DFT results

crystal	case	theory	remark	quadrupole interaction constant eQV_zz/h for zirconium-91 [MHz]
baddeleyite (zirconium oxide)	v_O-Nb_Zr pair, charge 0, spin 1/2, on the O site with 4 Zr at a mean 2.21 Å, about C1 symmetry, nucleus: Zr with 7 O at 2.05 to 2.27 Å, 3.57 Å from the atom with the most spin	r²SCAN on HSE06 geometries	not checked against measurements	-22.3